Formula, Symmetry, Method, Remark, Alloy formation enthalpy from the Immm parent compounds VSn3O8 and Nb3VO8 [meV atom⁻¹]
Nb2 O8 Sn1 V1, "Imm2, #44", SevenNet-0 (machine-learned potential), doubtful: the cell and its end members may not have kept one structure, -22.33